- InGaO3 [Pnma]: GGA-PBEsol mean electron mass 0.17 electron masses
- cubic LiLaHfTiO₆ [F-43m, No. 216]: GGA-PBEsol (remark: doubtful) mean electron mass 0.60 electron masses
- monoclinic Pb<sub>4</sub>S<sub>4</sub>SeZn [No. 8]: GGA-PBE (remark: doubtful) mean electron mass 0.35 electron masses
- InGa2AlO6 [R3]: GGA-PBEsol mean electron mass 0.23 electron masses
- MgGaAlSe4 [I-4]: GGA-PBEsol mean electron mass 0.19 electron masses
- rhombohedral AlCd<sub>2</sub>NbS<sub>6</sub> [No. 146], (11-20) biaxial strain, ε = -0.75%: GGA-PBE mean electron mass 0.33 electron masses
- cubic Al<sub>3</sub>N<sub>4</sub>Y [No. 221]: GGA-PBEsol mean electron mass 0.33 electron masses
- clinopyroxene magnesium metagermanate [No. 15]: GGA-PBEsol mean electron mass 0.35 electron masses